- the transition state for diffusion of O into the Ru(10-10) surface, the most weakly bound atom of an adsorbed layer of 14.4 O atoms/nm² (10 per cell), with the others left on the surface, between its most stable site up to 2.15 Å deep and that 2.15 to 4.3 Å deep: rev-vdW-DF2 largest O-induced displacement of a host atom (all O atoms in the cell combined) 0.63 Å, E_strain of the host lattice (whole cell, due to all O atoms) 3.73 eV
- O absorbed interstitially just under the (111) surface of Pt, the most weakly bound atom of an adsorbed layer of 14.8 O atoms/nm² (7 per cell), with the others left on the surface, most stable site 2.15 to 4.3 Å deep: rev-vdW-DF2 (remark: metastable, as a structure with a displaced host atom lies lower) largest O-induced displacement of a host atom (all O atoms in the cell combined) 0.55 Å, E_strain of the host lattice (whole cell, due to all O atoms) 2.29 eV
- the transition state for diffusion of C into the Al-terminated Al3Ta(110) surface, 1.4 C atoms/nm², between its most stable site up to 2.15 Å deep and that 2.15 to 5 Å deep: rev-vdW-DF2 (remark: a whole plane shifted sideways, so it may depend on the slab's size) largest shift in a host atom's position 0.49 Å, deformation energy E_def of the host lattice 1.54 eV
- N adsorbed on Al-terminated Al₃Ti(110), the most weakly bound atom of an adsorbed layer of 5.7 N atoms/nm² (4 per cell), with the others left on the surface, most stable site: rev-vdW-DF2 largest N-induced displacement of a host atom (all N atoms in the cell combined) 0.71 Å, E_strain of the host lattice (whole cell, due to all N atoms) 2.79 eV
- subsurface F interstitial at the Si-terminated Mo₃Si(110) surface, the most weakly bound atom of an adsorbed layer of 4.4 F atoms/nm² (3 per cell), with the others left on the surface, most stable site up to 2.15 Å deep: rev-vdW-DF2 largest F-induced displacement of a host atom (all F atoms in the cell combined) 0.54 Å, E_strain of the host lattice (whole cell, due to all F atoms) 2.32 eV
- TS geometry for migration of atomic fluorine into Cu(100), the most weakly bound atom of an adsorbed layer of 10.2 F atoms/nm² (6 per cell), with the others left on the surface, between its most stable site on the surface and that 2.15 to 4.3 Å deep: rev-vdW-DF2 (remark: the saddle leads to a state with another adatom moved) largest F-induced displacement of a host atom (all F atoms in the cell combined) 1.22 Å, E_strain of the host lattice (whole cell, due to all F atoms) 2.15 eV
- subsurface interstitial B under the Mo/Si-terminated tetragonal MoSi2(110) surface, 1.9 B atoms/nm², most stable site up to 2.15 Å deep: rev-vdW-DF2 (remark: metastable, as a structure with a displaced host atom lies lower) largest shift in a host atom's position 0.56 Å, deformation energy E_def of the host lattice 1.47 eV
- the transition state for diffusion of Si into the Al-terminated γ-TiAl(110) surface, indices of the four-atom cell, 1.5 Si atoms/nm², between its most stable site on the surface and that up to 2.15 Å deep: rev-vdW-DF2 (remark: a whole plane shifted sideways, so it may depend on the slab's size; the saddle leads to a state with a displaced host atom) largest shift in a host atom's position 1.06 Å, deformation energy E_def of the host lattice 2.83 eV
- F adsorbed on Si-terminated IrSi(011), axes b < a < c, the most weakly bound atom of an adsorbed layer of 5.1 F atoms/nm² (4 per cell), with the others left on the surface, most stable site: rev-vdW-DF2 largest F-induced displacement of a host atom (all F atoms in the cell combined) 0.21 Å, E_strain of the host lattice (whole cell, due to all F atoms) 0.72 eV
- B absorbed interstitially just under the (100) surface of Mo, 1.3 B atoms/nm², most stable site up to 2.15 Å deep: rev-vdW-DF2 (remark: a host atom moved far off its site; metastable, as a structure with a displaced host atom lies lower) largest shift in a host atom's position 1.49 Å, deformation energy E_def of the host lattice 1.61 eV
- transition state for diffusion of P into the stepped Ir(211) surface, 1.4 P atoms/nm², between its most stable site on the surface and that up to 2.15 Å deep: rev-vdW-DF2 (remark: the saddle leads to a state with a displaced host atom) largest shift in a host atom's position 1.53 Å, deformation energy E_def of the host lattice 3.24 eV
- TS geometry for migration of atomic oxygen into Pd(111), the most weakly bound atom of an adsorbed layer of 15.1 O atoms/nm² (9 per cell), with the others left on the surface, between its most stable site on the surface and that up to 2.15 Å deep: rev-vdW-DF2 (remark: the highest saddle may be that of a move along the surface; the saddle leads to a state with a displaced host atom) largest O-induced displacement of a host atom (all O atoms in the cell combined) 0.91 Å, E_strain of the host lattice (whole cell, due to all O atoms) 1.02 eV
- Mn-for-Ti substitution at one site 4.2 Å below the TiN(100) surface: rev-vdW-DF2 largest shift in a host atom's position 0.05 Å
- transition state for diffusion of F into the Al-terminated θ-CuAl2(001) surface, the most weakly bound atom of an adsorbed layer of 5.5 F atoms/nm² (4 per cell), with the others left on the surface, between its most stable site up to 2.15 Å deep and that 2.15 to 5 Å deep: rev-vdW-DF2 largest F-induced displacement of a host atom (all F atoms in the cell combined) 0.75 Å, E_strain of the host lattice (whole cell, due to all F atoms) 1.28 eV